DFT results

According to r2SCAN+rVV10, PtAlSe<sub>4</sub> (space group #10) has an interband ε2 (3 eV) of 9.4 and an interband ε2 (5 eV) of 5.1.
At the r²SCAN level, Ca2AgZn4Si3 (space group P-4m2) shows an interband ε2 (0.5 eV) of 19, an interband ε2 (0.75 eV) of 13, an interband ε2 (1 eV) of 18, an interband ε2 (1.25 eV) of 16, an interband ε2 (1.5 eV) of 14 and an interband ε2 (2 eV) of 14.
At the r²SCAN level, Mn<sub>3</sub>Co<sub>4</sub>Ge (space group #139) shows an interband ε2 (0.5 eV) of 71, an interband ε2 (0.75 eV) of 41, an interband ε2 (1 eV) of 24, an interband ε2 (1.25 eV) of 17, an interband ε2 (1.5 eV) of 12 and an interband ε2 (2 eV) of 12.
At the r²SCAN level, Sr<sub>3</sub>LaRh<sub>8</sub> (space group #160) shows an interband ε2 (3 eV) of 12 and an interband ε2 (5 eV) of 6.9.
According to r²SCAN, Ta<sub>6</sub>VOs (space group #139) has an interband ε2 (3 eV) of 19 and an interband ε2 (5 eV) of 14.
According to r²SCAN, MgPt<sub>2</sub>In<sub>2</sub> (space group #59) has an interband ε2 (0.5 eV) of 71, an interband ε2 (0.75 eV) of 44, an interband ε2 (1 eV) of 25, an interband ε2 (1.25 eV) of 14, an interband ε2 (1.5 eV) of 11 and an interband ε2 (2 eV) of 8.4.
At the r²SCAN level, Au6SiBi2 (space group Fm-3m) shows an interband ε2 (0.5 eV) of 81, an interband ε2 (0.75 eV) of 44, an interband ε2 (1 eV) of 22, an interband ε2 (1.25 eV) of 16, an interband ε2 (1.5 eV) of 19 and an interband ε2 (2 eV) of 25.
According to r²SCAN, Sr2PdAu (space group P21/m) has an interband ε2 (3 eV) of 8.0 and an interband ε2 (5 eV) of 3.4.
At the r²SCAN level, Hf<sub>2</sub>MoZn (space group #123) shows an interband ε2 (3 eV) of 20 and an interband ε2 (5 eV) of 12.
At the r²SCAN level, TiNbIn (space group P63/mmc) shows an interband ε2 (3 eV) of 16 and an interband ε2 (5 eV) of 5.8.
According to r²SCAN, La<sub>3</sub>Ni<sub>4</sub>As<sub>4</sub> (space group #71) has an interband ε2 (0.5 eV) of 47, an interband ε2 (0.75 eV) of 37, an interband ε2 (1 eV) of 22, an interband ε2 (1.25 eV) of 21, an interband ε2 (1.5 eV) of 20 and an interband ε2 (2 eV) of 13.
At the r²SCAN level, Hf<sub>4</sub>C<sub>3</sub>S (space group #194) shows an interband ε2 (0.5 eV) of 52, an interband ε2 (0.75 eV) of 36, an interband ε2 (1 eV) of 34, an interband ε2 (1.25 eV) of 31, an interband ε2 (1.5 eV) of 24 and an interband ε2 (2 eV) of 12.
At the r²SCAN level, V2Mo3Al (space group C2/m) shows an interband ε2 (0.5 eV) of 98, an interband ε2 (0.75 eV) of 73, an interband ε2 (1 eV) of 62, an interband ε2 (1.25 eV) of 44, an interband ε2 (1.5 eV) of 37 and an interband ε2 (2 eV) of 29.
At the r²SCAN level, ScMgCo (space group Cmcm) shows an interband ε2 (3 eV) of 12 and an interband ε2 (5 eV) of 5.7.
At the r²SCAN level, Sr<sub>2</sub>Ni<sub>3</sub>CuSb<sub>4</sub> (space group #115) shows an interband ε2 (3 eV) of 10 and an interband ε2 (5 eV) of 7.1.
According to r²SCAN, MnAuZn<sub>2</sub> (space group #139) has an interband ε2 (0.5 eV) of 32, an interband ε2 (0.75 eV) of 14, an interband ε2 (1 eV) of 11, an interband ε2 (1.25 eV) of 9.6, an interband ε2 (1.5 eV) of 11 and an interband ε2 (2 eV) of 12.